Calculated properties

* Fe5Co3B8 (Pm), neutral B vacancy (site 3 of 8), 32-atom cell: PBEsol+DMFT largest lasting moment of a d shell in the paramagnet 1.230 μB, largest instantaneous moment of a d shell 2.009 μB
* YI3, sheet: DFT (LDA) electron affinity 4.12 eV
* CaMg5P4 (calcium magnesium phosphide) (P-3m1), (11-20) facet, 8.4 Å thick layer: r2SCAN+D4 (remark: doubtful: it includes the strain energy of another functional's geometry) surface energy 1.07 J/m2
* AgAuS2 (silver gold sulfide) (C2/m), (010) facet, 3.6 Å thick layer: DFT-HSE06 (remark: doubtful: it includes the strain energy of another functional's geometry) surface energy 0.58 J/m2
* Cs2SrZn2Se4 (cesium strontium zinc selenide) (C2/m), (110) facet, 12.2 Å thick layer: DFT-HSE06 ionization potential 5.46 eV
* Mn6BGe2 (P-62m), V_Mn^{×} (14-fold site), 27-atom simulation cell, with respect to the elemental phases: DFT (LDA) (remark: doubtful: it includes the strain energy of another functional's geometry) formation energy 2.27 eV
* intermetallic Ti2Ta (P2_1/m), Hf_Ti (site 1 of 8), site fraction 1/32: r2SCAN+SOC density of states within about 0.4 eV of the Fermi level 1.309 states/eV per atom
* intermetallic Ba3Pd2Ga2 (Immm), (100) facet, 10.9 Å thick layer: r2SCAN+SOC density of states within about 0.2 eV of the Fermi level 0.650 states/eV per atom
* intermetallic Ba3Ir4In4 (I-42m), V_Ir^{×}, 33-atom simulation cell, with respect to the elemental phases: DFT-HSE06 (remark: doubtful: it includes the strain energy of another functional's geometry) formation energy 0.90 eV
* Mn3Ge (manganese germanide) (P6_3/mmc), (10-11) facet, 12.0 Å thick layer: HISS (remark: doubtful) work function 3.95 eV
* Ba6NO3F2 (C2/m), (010) facet, 17.6 Å thick layer: DFT-r2SCAN mean distance to the nearest neighbour 2.650 Å, distance between the film's outermost nuclei 15.73 Å, shortest distance between two atoms 2.472 Å
* In4PAs2Sb (P-42m), V_P^{×}, 32-atom simulation cell, with respect to the elemental phases: DFT-PBEsol formation energy 2.05 eV
* Bi2OS2 (C2/m), sheet, 2 layers: HSE06+D3 cleavage energy 0.35 J/m2
* intermetallic Ru5CoAl6 (P4/mmm), V_Ru^{×} (site 2 of 3), cell size N_atoms = 24: DFT-PBEsol density of states within about 0.4 eV of the Fermi level 0.693 states/eV per atom
* intermetallic Fe3RuCo2Ni2 (Fmm2): DFT-HSE06 magnetic moment 1.93 μB/atom
* Ag2TeO3 (silver tellurite) (P2_1/c), (001) facet, 10.8 Å thick layer: HSE12s electron affinity 2.83 eV
* Nb2Mo2S7Se (P3m1), V_S^{×} (site 6 of 7), cell size N_atoms = 36: rev-vdW-DF2 density of states within about 0.4 eV of the Fermi level 0.456 states/eV per atom
* LaBi2Sn3O6Br3 (Cm): DFT-HSE06 mean distance from La to its 4 nearest neighbours 2.419 Å, mean distance from Bi to its 4 nearest neighbours 2.250 Å
* In6Ga2TeSe7 (Cm): PBEsol+D3(BJ) electron effective mass 0.09 m_e
* VMo2NbSe8 (vanadium molybdenum niobium selenide) (P-6m2): DFT-r2SCAN (remark: doubtful: the run may have ended in a false, metastable or unconverged electronic or spin state) density of states within about 0.4 eV of the Fermi level 0.285 states/eV per atom, spin polarisation near the Fermi level 0.03 %
* Cd2Hg2SSe3 (R3m), V_Se^{×} (next to 1 Cd and 3 Hg), cell size N_atoms = 32: DFT-r2SCAN mean outward shift of the defect site's first shell of neighbours -0.356 Å, largest shift of a host atom 0.651 Å
* Hf2AlC MAX phase (P6_3/mmc), (10-10) facet, 14.0 Å thick layer: DFT-HSE06 work function 3.82 eV
* intermetallic AuAl8 (I4/mmm), (100) facet, 8.5 Å thick layer: GAM (remark: doubtful) work function 3.76 eV
* TaMoSi (tantalum molybdenum silicide) (Pnma), (100) facet, 6.8 Å thick layer: DFT-r2SCAN surface energy 3.12 J/m2